Computed values

formula; symmetry; method; K_0 [GPa]
SnGaCu; F-43m, no. 216; DFT (PBEsol); 79
IrScLiP; F-43m, no. 216; DFT (PBEsol); 146
tolovkite (IrSbS); -; DFT (PBEsol); 162
Ti2CAs; R-3m; DFT (PBEsol); 172
Ta2MoIr; P4/mmm; hybrid DFT (HSE06); 272
Ga2Al2P3Bi; P3m1, no. 156; SevenNet-0 (machine-learned potential); 62
Nb5WC3; P3m1; DFT (PBEsol); 249
CaMgTe2; P4/mmm, no. 123; DFT (LDA); 48
CdPb2I6; P-31m, no. 162; PET-OMAD-S+D3(BJ) (machine-learned potential); 19
AlSnRbF6; P1, no. 1; DFT (r2SCAN); 24
InB3P3Sb; R3m, no. 160; DFT (PBEsol); 101
InPdSb; P4/nmm, no. 129; MACE-MPA-0 (machine-learned potential); 67
Sc2Y2Ge2N; I4/mmm, no. 139; DFT (PBEsol); 101
SnLu4C2Sb; P-6m2, no. 187; PET-OMAD-S (machine-learned potential); 84
Al4AsP3; Pmm2; MACE-MPA-0 (machine-learned potential); 94
ZnBeGeTe4; I-4, no. 82; PET-MAD-S 1.6 (machine-learned potential); 36